DFT results

| compound | symmetry | case | method | remark | result |
|---|---|---|---|---|---|
| tetragonal Au2 La1 Sn2 | No. 139 | with the lattice vectors of LaAu2Ge2 | MS2 | - | average DOS within approximately ±0.2 eV of the Fermi level 0.275 states/eV per atom |
| B2 PdAl | No. 221 | (001) plane strained biaxially by -1.2% | SG4 | - | average DOS within approximately ±0.2 eV of the Fermi level 0.319 states/eV per atom; avg. Fermi velocity vF 10.31 10⁵ m/s |
| hexagonal B1 Si2 Zr6 | No. 189 | - | OFR2 | - | average DOS within approximately ±0.2 eV of the Fermi level 0.815 states/eV per atom |
| tetragonal Ag4 Sb1 Sn1 | No. 123 | - | MS-PBEl | - | average DOS within approximately ±0.2 eV of the Fermi level 0.343 states/eV per atom |
| Pt3Pd2 | P-3m1 | - | r²SCAN | - | average DOS within approximately ±0.2 eV of the Fermi level 1.714 states/eV per atom |
| Hf2SnS4TeSe | Cm | +1.12% shear strain between [100] and [010] | rev-vdW-DF2 | - | average DOS within approximately ±0.2 eV of the Fermi level 0.237 states/eV per atom; ΔE vs. the undeformed cell 0.101 meV/atom; shear stress 0.120 GPa |
| tetragonal Co4 Mo1 Ti5 | No. 123 | - | LDA | - | average DOS within approximately ±0.2 eV of the Fermi level 1.034 states/eV per atom |
| VTaP2 | Imm2 | - | LDA (VWN) | - | average DOS within approximately ±0.2 eV of the Fermi level 0.232 states/eV per atom; avg. Fermi velocity vF 2.609 10⁵ m/s |
| tetragonal Ir3 Ru1 Sc4 | No. 139 | - | PBEsol | - | average DOS within approximately ±0.2 eV of the Fermi level 0.300 states/eV per atom; isotropic shear modulus μ (Hill approximation) 84.57 GPa; Hill Young's modulus EH 219.1 GPa; second-order elastic constant C11 290.7 GPa; second-order elastic constant C12 123.9 GPa; second-order elastic constant C13 120.6 GPa |
| Sc3Ga4Si2 | P-62m | - | PBEsol | - | average DOS within approximately ±0.2 eV of the Fermi level 0.410 states/eV per atom; isotropic shear modulus μ (Hill approximation) 53.73 GPa; Hill Young's modulus EH 135.4 GPa; second-order elastic constant C11 167.0 GPa; second-order elastic constant C12 66.31 GPa; second-order elastic constant C13 58.14 GPa |
| Pd5SnSe2 | I4/mmm | - | HSE06+D3(BJ) | - | average DOS within approximately ±0.2 eV of the Fermi level 0.291 states/eV per atom; isotropic shear modulus μ (Hill approximation) 47.71 GPa; Hill Young's modulus EH 122.1 GPa; second-order elastic constant C11 170.0 GPa; second-order elastic constant C12 94.74 GPa; second-order elastic constant C13 67.60 GPa |
| cubic Co1 Ga1 | No. 198 | - | AM05 | - | average DOS within approximately ±0.2 eV of the Fermi level 0.976 states/eV per atom; largest atomic spin magnetic moment 0.000 μ_B |
| CaCu2Al3 | P6/mmm | - | HSE06 | - | average DOS within approximately ±0.2 eV of the Fermi level 0.239 states/eV per atom |
| trigonal Cr1 Se1 Te1 | No. 156 | - | mBEEF | - | average DOS within approximately ±0.2 eV of the Fermi level 0.413 states/eV per atom; avg. Fermi velocity vF 5.562 10⁵ m/s; degree of spin polarisation around EF 32.21 %; largest atomic spin magnetic moment 3.037 μ_B |
| rhombohedral Ge1 La1 Ni2 | No. 166 | - | r²SCAN | doubtful: the average over energy may be far from the value at the Fermi level itself, and can even change the other way | average DOS within approximately ±0.2 eV of the Fermi level 0.657 states/eV per atom |
| NiCuAs | P4/nmm | - | GAM | - | average DOS within approximately ±0.2 eV of the Fermi level 0.676 states/eV per atom |